Crystal & Space group & Theory & Calculated smallest direct gap [eV] \\
\hline
Mg3BeSe2Te2 & R3m & rSCAN & 2.195 \\